Computed values

wurtzite AlN in #186, Hf diffusing interstitially, charge state +2
functional: hybrid DFT (HSE06)
migration barrier in the (0 0 1) plane: 2.37 eV

scheelite-type MoSrO4, O vacancy defect
functional: hybrid DFT (HSE06)
remark: further charges may be stable
E(2+/+) - E_VBM: 2.37 eV
E_CBM - E(2+/+): 2.88 eV
E(+/0) - E_VBM: 3.55 eV
E_CBM - E(+/0): 1.69 eV

ilmenite-type ZnGeO3 in R-3, O vacancy
functional: r²SCAN with HSE06 band edges
remark: further charges may be stable
300 K emission peak width (FWHM) for capture of a VBM hole by the 0 charge state: 0.68 eV

InGaN (25% In) in #186, configurationally random alloy
functional: DFT (r2SCAN)
formation energy from the elements: -0.5 eV per atom

Cu2HgSnTe2S2 in #121, configurationally random alloy
functional: hybrid DFT (HSE06)
bandgap to the lowest conduction state at the zone-edge wave vector (0.5, 0.5, 0): 0.80 eV

Ga0.65In0.35TaO4 in #13, configurationally random alloy
functional: hybrid DFT (HSE06)
calculated fundamental gap including spin–orbit effects: 5.23 eV
calculated direct gap Eg^dir: 5.53 eV
calculated band gap bowing parameter: 0.14 eV

La3Cu3Sb4 in I-43d, La vacancy, in the growth that favours it most
functional: r²SCAN with HSE06 band edges
E_form at the VBM (q = 0): 2.72 eV
E_form at the VBM (q = -1): 2.77 eV
E_form at the VBM (q = -2): 2.93 eV
E_form at the VBM (q = -3): 3.17 eV

rhombohedral BiBa2SbO6, (11-20) facet, terminated by a half layer of O over O, from the bulk band edges
functional: hybrid DFT (HSE06)
valence band maximum below the vacuum level: 5.5 eV